Calculated properties

With LAK on r2SCAN geometries, we obtain for an In atom (neighbours O at 2.11, 2.12, 2.13 and 2.27 Å; nearest metal Zn at 3.04 Å; 2.05 Å from the defect) with the most spin in its sphere at an O vacancy (charge +1; the missing O was bonded to 1 In and 3 Zn; nearest metals Zn at 2.0 Å, In at 2.1 Å, Zn at 2.2 Å, Zn at 2.5 Å and Zn at 3.4 Å) in amorphous InGaZnO₄ (remark: a learned potential made the glass; it may ionize in a larger cell; this form is never the stable one in HSE06) a s-orbital spin population in the atom's PAW sphere of 0.096 electrons, a p-orbital spin population in the atom's PAW sphere of 0.058 electrons and an on-site d spin population (PAW sphere) of 0.005 electrons.